DFT results

γ-copper(I) iodide (space group F-43m, No. 216); GGA-PBEsol; calculated band gap 1.17 eV [experiment: band gap 2.95 eV (sphalerite, 298 K, direct)]